Compound; Symmetry; System; Functional; Result
bcc tantalum; -; substitutional Hf, 1 in 32; DFT-HSE06; electronic density of states near the Fermi level (within about 0.4 eV) 1.091 states/eV per atom
cubic silver trifluoride; Im-3; substitutional O impurity at the F site, 1 in 24; TM; electronic density of states near the Fermi level (within about 0.4 eV) 0.372 states/eV per atom
β1-Cu3Al; Fm-3m; substitutional Ge impurity at the Al site, 1 in 8; DFT-PBEsol; electronic density of states near the Fermi level (within about 0.4 eV) 0.274 states/eV per atom
MgSc3Ru2; P4/mmm; Ag substituting for Mg, 11.1% Ag; DFT-HSE06; electronic density of states near the Fermi level (within about 0.4 eV) 0.477 states/eV per atom
triclinic SnGe4Si; P1; substitutional As impurity at the Sn site (next to 2 Ge and 2 Si), 1 in 4; DFT (LDA); electronic density of states near the Fermi level (within about 0.4 eV) 0.166 states/eV per atom
monoclinic ordered Zr0.25Ti1.75C; Pm; neutral Ti vacancy (site 3 of 5), 36-atom cell; DFT-PBEsol; electronic density of states near the Fermi level (within about 0.4 eV) 0.651 states/eV per atom
cubic YScPd2; Fm-3m; neutral Sc vacancy, 32-atom cell; DFT (LDA); electronic density of states near the Fermi level (within about 0.4 eV) 0.622 states/eV per atom
orthorhombic ordered CaAl1.5Ga2.5; C222; -; HISS; electronic density of states near the Fermi level (within about 0.4 eV) 0.217 states/eV per atom
B8 aluminum phosphide; -; -; PBEsol+D3; electronic density of states near the Fermi level (within about 0.4 eV) 0.184 states/eV per atom
tetragonal Ir3RhIn4; I4/mmm; neutral Ir vacancy (14-fold site), 32-atom cell; MS-PBEl; electronic density of states near the Fermi level (within about 0.4 eV) 0.470 states/eV per atom
tetragonal MgAu6Ge; P4/mmm; substitutional As impurity at the Ge site, 1 in 4; TASK; electronic density of states near the Fermi level (within about 0.4 eV) 0.290 states/eV per atom
tetragonal Ta5Pd2; I4/mmm; substitutional Hf impurity at the Ta site (next to 5 Pd and 9 Ta), 1 in 25; DFT-HSE06; electronic density of states near the Fermi level (within about 0.4 eV) 0.679 states/eV per atom
tetragonal Mg5Rh4Pt; P4/mmm; -; r²SCAN+SOC; electronic density of states near the Fermi level (within about 0.4 eV) 0.516 states/eV per atom
orthorhombic VMo2; Cmcm; neutral Mo-on-vanadium antisite, 36-atom cell; BEEF-vdW; electronic density of states near the Fermi level (within about 0.4 eV) 0.599 states/eV per atom
PdIn; Pm-3m; Sb substituting for In, 1 in 16; DFT-r2SCAN; electronic density of states near the Fermi level (within about 0.4 eV) 0.310 states/eV per atom
cubic plutonium monoselenide; Fm-3m; substitutional W impurity at the Pu site, 1 in 16; vdW-DF2; "electronic density of states near the Fermi level (within about 0.4 eV) 2.445 states/eV per atom; degree of spin polarisation around EF 87.04 %; cell spin magnetic moment 84.23 Bohr magnetons; highest spin moment of any atom 5.482 Bohr magnetons"